Computed values

According to r2SCAN, La4CoCd [F-43m] (r2SCAN structure) has a mean Fermi velocity of 1.77 ×10⁵ m/s.

At the rev-vdW-DF2//r2SCAN+rVV10 level, the reaction GeH4(g) → GeH3* + H* (dissociative adsorption) at the two atoms of one dimer (bare Ge and bare Ge) on clean Ge(001)-2×1, strained by −3.0% in its plane (2.41 nm² cell) (remark: not checked against measurements) shows an adsorption energy before reaction (negative if bound) of -0.28 eV and a reaction energy (from the separated reactants to the product) of -1.28 eV.

According to r2SCAN+rVV10, pseudomorphic Ir on bare TiN(100) (remark: this method missed its lab check on wetting) has an energy per atom to add monolayer 1 from the unstrained bulk metal (negative if it wets) of 1.64 eV, an energy per atom to add monolayer 2 from the unstrained bulk metal of 0.52 eV, an energy per atom to add monolayer 3 from the unstrained bulk metal of 0.27 eV, a change in surface energy from the first monolayer, against the bulk metal of 2.95 J/m² and a binding energy per atom of the first monolayer against free atoms (positive if bound) of 5.93 eV.

According to RPBE//rev-vdW-DF2, the MoO dissociation step (MoO(a) → Mo(a) + O(a)) on Mo(110) with an existing carbon adlayer of 7.1 atoms/nm² (supercell area of 1.12 nm²) (remark: the surface itself rearranges; the layer rearranges into a lower form than its reference; the layer has a lower arrangement that the search missed; the layer rearranges into a higher form than its reference, and a lower one may exist; the search may have missed a lower arrangement of the layer; may include a further rebuilding of the surface; only an estimate, as no saddle converged) has a reverse activation barrier from the separately adsorbed products of 1.05 eV.

At the HSE06 level, interstitial Ru in rhombohedral YOF [R-3m] (remark: a lower state may be missing; less sure for a partly filled d or f shell; the host's gap may be too narrow; this method missed its lab check) shows a transition level above valence band (0/-2) of 5.72 eV and a transition level below conduction band (0/-2) of 0.91 eV.

At the r2SCAN+rVV10 level, tetragonal (P42/nmc) ZrO2 with Ba on 3.12% of the cation sites and compensating vacancies on 1.56% of the O sites (clamped to the polar phase's (001) plane at -3% biaxial strain, in its own lowest orientation, one quasi-random Zr31BaO63 cell) (remark: this method missed its lab check; functionals disagree widely) shows a mean static permittivity (at fixed strain) of 46.7, a static permittivity normal to the film (at fixed strain, with its fourfold axis along the film's normal) of 20.3, a lowest principal static permittivity (at fixed strain) of 20.2, a middle principal static permittivity (at fixed strain) of 54.6 and a highest principal static permittivity (at fixed strain) of 65.4.

At the r2SCAN level, the (114)[1-10] Σ9 symmetric tilt grain boundary in fcc iridium (remark: a lower structure may exist) shows a radius of the largest interstitial hole, to the nearest nucleus of 2.07 Å.

According to r2SCAN, fluorine interstitial at the coincident-site interface joining Al3Sc(111) to the Ta-terminated WC-type TaN(0001) face (0.87 nm² of interface per solute atom, surface cell ratio 1:4, relative rotation 0°, residual TaN strain -1.6% / -1.6%) (remark: this method missed its lab check; an idealized interface, with no sites tried inside the TaN; the host has moments that may be an artifact; the conductor would break within itself first) has a Rice-Wang change in the work of separation per solute atom (negative if embrittling) (solute on the TaN fracture surface) of -2.77 eV and a change in the work of separation per area (solute on the TaN fracture surface) of -0.51 J/m².

At the rev-vdW-DF2 on r2SCAN+rVV10 geometries level, one Ti atom on a free-standing octahedral (1T) PtSe2 monolayer missing one Se atom from the upper face and a nearest Se atom from the lower face (remark: the same calculation in r2SCAN+rVV10 missed its lab check; a lower state that displaces an atom of the sheet isn't counted) shows a binding energy (at its deepest site, against the free atom, positive if bound) of 6.57 eV.

At the LDA level, (N, F) co-doped SrTiO3 perovskite (1 N and 1 F on O sites per 4 f.u.) (min-energy config. found, stress = 0, SG Pm, axes apc ≤ bpc ≤ cpc) (remark: not checked against measurements; functionals give different space groups) shows a lattice constant a of 3.839 Å, a lattice constant b of 3.862 Å, a lattice constant c of 3.917 Å, a volume per formula unit of 58.08 Å³ and a mean bond angle at the anions that join octahedra of 168.4 degrees.

At the PBEsol (partly with r2SCAN force constants) + T-matrix and Boltzmann transport level, arsenic replacing magnesium in rock salt magnesia ([defect] = 1×10²⁰ cm⁻³, q = +1, ignoring scattering from mobile carriers) (remark: the same calculation in r2SCAN missed its lab check on dopants that give free carriers; the defect's scattering is probably a little low) shows a mean phonon-defect scattering rate from the force-constant change alone (2 THz) of 0.089 ns⁻¹, a mean phonon-defect scattering rate from the force-constant change alone (3 THz) of 0.43 ns⁻¹, a mean phonon-defect scattering rate from the force-constant change alone (4 THz) of 1.5 ns⁻¹, a mean phonon-defect scattering rate from the force-constant change alone (6 THz) of 38 ns⁻¹, a mean phonon-defect scattering rate from the force-constant change alone (8 THz) of 77 ns⁻¹ and a mean phonon-defect scattering rate from the force-constant change alone (12 THz) of 130 ns⁻¹.

At the r2SCAN level, an O vacancy in amorphous InGaZnO4 of low density (5.24 g/cm³) (168-atom sample no. 2) (remark: a learned potential made the glass; not checked against measurements) shows a mean energy over all O sites, relative to the most stable form found (charge +2, each only locally relaxed) of 1.76 eV and a standard deviation of the energy over all O sites (charge +2, each only locally relaxed) of 0.81 eV.

According to LDA, Hf0.5Zr0.5O2:Al (Pca2₁, 6.25% cation-site substitution, 1.56% of O sites vacant for charge balance) ((111) film, 0% biaxial strain, Hf15Zr15Al2O63 SQS cell, single domain, axis 1 = long axis, axis 3 ∥ P (fluorite reference)) (remark: not checked against measurements) has a piezoelectric constant d33,f of a clamped film (along its normal) of -2.49 pm/V.

At the HSE06 level, wurtzite GaN with 16.7% In on the cation sublattice (unstressed, disorder represented by a single Ga40In8N48 quasirandom cell) (remark: the same calculation in r2SCAN+rVV10 missed its lab check) shows an optical permittivity perpendicular to c of 5.33 and an optical permittivity along c of 5.48.

According to r2SCAN+rVV10, the reaction P-O + H2 → P-H + H-O of one molecule with one P-O bond in phosphosilicate glass (PSG) with P:Si = 1:8 (Si32P4O74 model) (at one 1.55 Å bond of the attacked PO4 unit, selected for low transition-state energy, the leaving O bridging 1 P and 1 Si at an angle of 147°) (remark: the glass is a bond-switching model; the highest of 2 saddles; the H passes by way of another atom; a higher saddle may lie on the way) has a zero-point correction to the transition-state energy (relative to the free gas and the empty glass) of 0.11 eV.

At the ωB97M-V//ωB97X-D3(BJ) level, the gas-phase dissociation TiF4(C2H4)⁺ (in loosely held pieces) → TiF4⁺ + C2H4 (remark: not checked against measurements) shows a dissociation energy at 0 K of 4.48 eV.